| formula | space group | case | theory | result |
|---|---|---|---|---|
| cristobalite-type BAsO4 | I-4, tetragonal | - | r²SCAN | in-plane (ab) hole effective mass 3.5 m_e; hole effective mass along c 2.5 m_e |
| La2GaTe | Cmcm, orthorhombic | - | r2SCAN+rVV10 | volume 31.1 Å^3/atom |
| LaAgAl3 | Cmcm, orthorhombic | - | r²SCAN | optical absorption per unit volume of a small spherical particle in water between 400 and 700 nm 14 μm²/μm³; optical absorption per unit volume of a small spherical particle in water between 700 and 1350 nm 5.0 μm²/μm³ |
| FeNi6Pt | P4/mmm, tetragonal | - | HSE | theoretical band gap 0.00 eV |
| MoCr3N | Pm-3m, cubic | - | r²SCAN | enthalpy of formation -0.03 eV atom⁻¹ |
| CsBiGeTe3 | P2_1/m, monoclinic | - | HSE | theoretical minimum direct energy gap 1.40 eV; theoretical band gap including spin-orbit coupling 0.78 eV; theoretical smallest same-k valence-to-conduction gap with SOC 1.01 eV |
| C7H10N6O8 | C2/c | - | r2SCAN+rVV10 shifted to the HSE06 gap | zero-frequency electronic refractive index 1.68; optical dielectric constant 2.82; n(589 nm) 1.70; long-wavelength refractive-index anisotropy 0.317; Δn(589 nm) 0.337; Abbe number V_d 40 |
| CoTi2O2(PO4)2 | P21/c | - | r2SCAN+U | per-atom electron population of the occupied O(2p) states 5.0; O 2p-band center vs. VBM (occupied states) -3.37 eV |
| Na2HgSnCl6 | R3, rhombohedral | - | r2SCAN+rVV10 | volume 26.0 Å^3/atom |
| Ni2PdSe4 | Fd-3m, cubic | - | r²SCAN | Ni–Se nearest-neighbor distance 2.41 Å; Pd–Se nearest-neighbor distance 2.44 Å |
| Ce2Sn5 | Cmmm | 119Sn Mössbauer spectrum | r²SCAN | ⟨δ⟩ relative to CaSnO3 or SnO2 2.34 mm/s |
| Pd7InAs2Te2 | I4/mmm, tetragonal | - | r²SCAN | Pd–As nearest-neighbor distance 2.43 Å; Pd–Te nearest-neighbor distance 2.70 Å; Pd–In nearest-neighbor distance 2.80 Å |